First-principles data

| Compound | Case | Functional | Remark | Average inclination of the tails to the substrate normal [degrees] |
|---|---|---|---|---|
| bare WC(0001), ending in W | ordered monolayer of the thiol C18H38S (R-SH → RS* + ½ H2, R = octadecyl), 3.9 molecules/nm², 2 per cell | rev-vdW-DF2 | this kind of calculation missed its lab check; such tilts were far too large | 48 |
| bare CoSi2(111), ending in a Si-Co-Si trilayer | ordered monolayer of the amine C18H39N (R-NH2 → RNH2*, R = octadecyl), 3.28 molecules/nm², 2 per cell | rev-vdW-DF2 | this kind of calculation missed its lab check; such tilts were far too large | 54.5 |
| unmodified gold (111) | ordered monolayer of the phosphonic acid C12H24F3O3P (R-PO(OH)2 → RPO3H* + ½ H2, R = 12,12,12-trifluorododecyl), 3.92 molecules/nm², 2 per cell | rev-vdW-DF2 | this kind of calculation missed its lab check; such tilts were far too large; without the herringbone reconstruction | 44 |
| clean (0001) facet of α-phase Al₂O₃ | ordered monolayer of the carboxylic acid C7H5F9O2 (R-COOH → RCOO* + H*, R = 1H,1H,2H,2H-perfluorohexyl, H* on a surface anion), 3.41 molecules/nm², 2 per cell | rev-vdW-DF2 | this kind of calculation missed its lab check; such tilts were far too large | 43 |
| bare rutile GeO2(110) | ordered monolayer of the amine C8H19N (R-NH2 → RNH2*, R = octyl), 3.74 molecules per nm², 2 per cell | rev-vdW-DF2 | this kind of calculation missed its lab check; sensitive to the slab's thickness; such tilts were far too large | 48.5 |
| bare β-Ga2O3(010) | ordered monolayer of the carboxylic acid C19H38O2 (R-COOH → RCOO* + H*, R = octadecyl, H* on a surface anion), 4.37 molecules per nm², 3 per cell | rev-vdW-DF2 | this kind of calculation missed its lab check; such tilts were far too large | 38.3 |
| pristine (110) surface of rutile TiO₂ | ordered monolayer of the alcohol C8H18O (R-OH → RO* + H*, R = octyl, H* on a surface anion), 5.23 molecules/nm², 2 per cell | rev-vdW-DF2 | this kind of calculation missed its lab check; sensitive to the slab's thickness; such tilts were far too large; protons moved, so the layer isn't quite the equation's product | 12 |
| clean (110) facet of RuO₂ | ordered monolayer of the sulfonic acid C6H6O3S (R-SO3H → RSO3* + H*, R = phenyl, H* on a surface anion), 5.1 molecules/nm², 2 per cell | rev-vdW-DF2 | this kind of calculation missed its lab check; r2SCAN+rVV10's magnetism here may be an artefact; such tilts were far too large; not every molecule is bonded to the surface; without spin, though the layer may be magnetic | 49.5 |